First-principles data

V2Te3 (C2/m) | r²SCAN+rVV10 | largest atomic moment: 2.29 μB | magnetisation: 0.00 T | size of the spin polarisation at Fermi level: 0.00 % | lead of parallel spins over the best other order: -64 meV per magnetic atom
Co<sub>2</sub>Rh (Fd-3m, no. 227) | DFT-r2SCAN | largest atomic moment: 2.11 μB | magnetisation: 1.57 T | size of the spin polarisation at Fermi level: 62 % | lead of parallel spins over the best other order: 225 meV per magnetic atom
Cu<sub>3</sub>V<sub>4</sub>O<sub>12</sub> (Im-3, no. 204) | DFT-r2SCAN | largest atomic moment: 0.47 μB | magnetisation: 0.06 T | size of the spin polarisation at Fermi level: 100 %
La<sub>16</sub>Ti<sub>11</sub>ReO<sub>48</sub> (R-3, no. 148) | r²SCAN+U | largest atomic moment: 1.32 μB | magnetisation: 0.00 T | lead of parallel spins over the best other order: -26 meV per magnetic atom
AgInO(AsO<sub>4</sub>) (C2/c, no. 15) | r²SCAN+rVV10 | largest atomic moment: 0.39 μB | magnetisation: 0.00 T | lead of parallel spins over the best other order: -33 meV per magnetic atom
CrSe (chromium monoselenide) (P4<sub>2</sub>/mmc, no. 131) | DFT-r2SCAN | largest atomic moment: 3.54 μB | magnetisation: 0.98 T | lead of parallel spins over the best other order: 5.5 meV per magnetic atom [experimental value: CrSe (phase not stated): ordered moment 2.9 μB (for Cr, in the basal plane, only the component perpendicular to c; non-collinear umbrella structure, total moment is larger, neutron diffraction)]
Ti<sub>17</sub>MnO<sub>3</sub> (R3m, no. 160) | DFT-r2SCAN | largest atomic moment: 3.83 μB | magnetisation: 0.00 T | size of the spin polarisation at Fermi level: 0.00 % | lead of parallel spins over the best other order: -38 meV per magnetic atom
Zr3MoN5 (P21/m) | DFT-r2SCAN | largest atomic moment: 0.90 μB | magnetisation: 0.00 T
NaBaTaTcO<sub>6</sub> (F-43m, no. 216) | DFT-HSE06 | largest atomic moment: 1.67 μB | magnetisation: 0.00 T | lead of parallel spins over the best other order: -82 meV per magnetic atom
Cr2GeTe3 (P21/m) | r²SCAN+rVV10 (remark: the magnetic order is undecided) | largest atomic moment: 3.53 μB | magnetisation: 0.50 T | size of the spin polarisation at Fermi level: 78 % | lead of parallel spins over the best other order: 0.0 meV per magnetic atom
V<sub>3</sub>Mn<sub>20</sub>C<sub>6</sub> (I4/mmm, no. 139) | DFT-r2SCAN (remark: the magnetic order is undecided) | largest atomic moment: 2.68 μB | magnetisation: 0.78 T | size of the spin polarisation at Fermi level: 20 %
CrHf<sub>3</sub>N<sub>5</sub> (Cm, no. 8) | DFT-r2SCAN | largest atomic moment: 2.36 μB | magnetisation: 0.00 T | lead of parallel spins over the best other order: -81 meV per magnetic atom